Computed values

r²SCAN gives an O atom (bonded to 1 In, 1 Ga and 1 Zn; 3.21 Å from the defect) at an O vacancy holding two H (charge 0; as two H on metals; the missing O was bonded to 2 In and 1 Zn; nearest metals In at 2.0 Å, In at 2.4 Å, Zn at 3.2 Å, Ga at 3.3 Å and Ga at 3.6 Å) in am-InGaZnO4 (remark: such values missed their lab check; a learned potential made the glass) a ¹⁷O C_Q of 5.39 MHz and an asymmetry parameter η of the electric field gradient tensor of 0.71.